Simulation summary

formula & symmetry & system & theory & remark & magnetic moment per atom [μB/atom] & measured \\
\hline
CdMnSSe & Cm & - & WC & - & 0.00 & - \\
orthorhombic CuNiCo & Imm2, #44 & biaxial ε$_{∥}$ = +3%, (100) plane & r2SCAN & - & 0.84 & - \\
monoclinic SnCoCu$_{2}$S$_{4}$ & C2, #5 & in the unit cell of Cu$_{2}$CoSnSe$_{4}$ & PBEsol & - & 0.00 & - \\
tetragonal GaCo$_{3}$Fe$_{2}$ & P4/mmm, #123 & biaxial ε$_{∥}$ = -1.5%, (100) plane & PBEsol & - & 1.58 & - \\
D03 Mn$_{3}$Ge & - & - & PBE & doubtful & 0.25 & Mn3Ge (D0_22, I4/mmm): saturation moment per atom 0.23 μB (298 K, composition Mn3.4Ge) \\
orthorhombic Fe$_{6}$K$_{2}$O$_{7}$ & Pnnm, #58 & - & PBE+U & - & 0.00 & - \\
Mn4Ta2O9 & P-3c1 & - & PBE+U & - & 0.00 & - \\
trigonal MnCrTe$_{2}$ & P-3m1, #164 & - & PBE & - & 1.77 & - \\
orthorhombic Co$_{2}$Mn$_{2}$N & Cmmm, #65 & ε_[100] = +1.5%, uniaxial & PBEsol & - & 1.40 & - \\
ScBi2RuO6 & R3 & - & r2SCAN & - & 0.10 & - \\
monoclinic PdPtNiFe$_{9}$ & Pm, #6 & - & PBEsol & - & 2.11 & - \\
monoclinic CoHgF$_{5}$ & P2$_{1}$/c, #14 & - & r2SCAN & - & 0.00 & - \\
orthorhombic MnS$_{2}$ & Pnnm, #58 & ε_[100] = +0.75%, uniaxial & PBE & - & 0.00 & - \\
Pb4Fe6O13 & Fmm2 & - & r2SCAN & - & 0.00 & - \\
MgMnCo2Ag2 & P21/m & -2.25% uniaxial strain along [001], other dimensions held & PBEsol & - & 0.78 & - \\
bcc Fe & Im-3m & - & rev-vdW-DF2 & - & 2.14 & saturation moment per atom 2.221 μB (0 K) \\
hexagonal Gd$_{2}$O$_{3}$ & - & (0001) plane strained biaxially by +2%, remaining dimensions unchanged & WC & - & 2.80 & - \\
tetragonal PbCdNiFe & P4mm, #99 & - & LDA & - & 0.68 & - \\
monoclinic Mn$_{3}$RuO$_{8}$ & Pm, #6 & ε_[100] = +0.8%, uniaxial & MS2 & not the ground state & 0.75 & - \\
rhombohedral GaFe$_{3}$Mn$_{3}$Si & R3m, #160 & ε_[0001] = +1%, uniaxial & PBE & doubtful & 0.51 & - \\
monoclinic VHf$_{3}$S$_{8}$ & P2/m, #10 & uniaxially strained by +2% along [010], zero transverse strain & PBE+D3(BJ) & - & 0.08 & - \\
MoV$_{2}$WO$_{10}$ & - & two-dimensional crystal, in-plane ε$_{xx}$ = ε$_{yy}$ = +1% & rev-vdW-DF2 & - & 0.14 & - \\
orthorhombic NiCoIrTa & Pmmm, #47 & - & PBEsol & - & 0.15 & - \\
tetragonal NiPtFe$_{6}$ & P4/mmm, #123 & ε_[110] = +1.5%, uniaxial & SCAN & - & 2.28 & - \\